The recoil ejection of F from the surface of H/Si(100)-(2×1) (1 H per dimer atom) + HF (2.5 nm⁻²) (kick along the outward normal to the F atom, which has 1 F-Si bond to the surface and is outermost, 1.18 nm² cell at 0 K) was studied in DFT-r2SCAN, where its r(F–Si) of the bond to the substrate prior to the kick equals 1.59 Å and its q_Bader of the kicked F (before the kick) equals -0.84 e.